Calculated properties

Calculations on a neutral interstitial H atom in B1 cesium chloride (32-site supercell) with DFT (PBEsol) yield a net spin moment of the cell of 1 μB and a largest spin moment on one atom of 0.234 μB.
When Mg0.5Zn0.5O (alloy) is measured, the band gap is 4.5 eV (film). Calculations on MgZnO2 (space group P3m1, trigonal) with DFT-LDA yield a calculated band gap of 1.66 eV.
Calculations on In substituting for Pb in PbCdI4 (space group R-3m) (1 in 4) with r2SCAN+rVV10 (remark: doubtful) yield a net spin moment of the cell of 0.930 μB and a largest spin moment on one atom of 0.295 μB.
Calculations on a Br atom occupying a S lattice site in a sheet of hafnium disulfide (HfS2) (site fraction 1/24) with DFT-LDA yield a calculated widest gap near the Fermi level of 1.058 eV and a calculated gap between filled and empty levels of 0.000 eV.
Calculations on YScInN3 (space group P3m1, trigonal) with r2SCAN meta-GGA yield an elastic constant C33 of 358.9 GPa and an elastic constant C44 of 93.37 GPa.
With PBE+U, we obtain for KRb3NiHgO4 (space group Amm2) a calculated band gap of 2.24 eV.
With r2SCAN+D3(BJ), we obtain for Bi3SbSeTe5 (space group Cm, monoclinic) an electron effective mass of 0.13 m_e.
Calculations on NiClI (space group R3m, rhombohedral) with r2SCAN+rVV10 yield an electron effective mass of 1.74 m_e.
Calculations on the neutral Mo vacancy (site 1 of 2) in Mo2V2SeTe7 (space group P3m1, trigonal) (36-site supercell) with r2SCAN+rVV10 yield a mean outward shift of the defect site's first shell of neighbours of -0.084 Å and a largest shift of a host atom of 0.093 Å.
With DFT (PBEsol), we obtain for SrZnNF (space group P4/nmm) a formation energy of -1.61 eV/atom.
With HSE06@PBE, we obtain for a (100) slab of Mg2ZnO3 (space group C2/m, monoclinic) (6.4 Å thick film) a calculated smallest direct gap of 4.072 eV.
Calculations on a (10-10) slab of V2N3 (space group P-3m1, trigonal) (9.6 Å thick film) with r2SCAN meta-GGA yield a work function of 3.56 eV.